Simulation summary

r2SCAN+rVV10 run on InSb, slab model of the (110) surface, t ≈ 9 Å, outermost Sb atoms replaced with P finished: electron affinity (EA) = 4.27 eV
DFT-PBEsol run on SiGeO4 (Cmmm), (010) surface, 15.5 Å film finished: electron affinity (EA) = 5.70 eV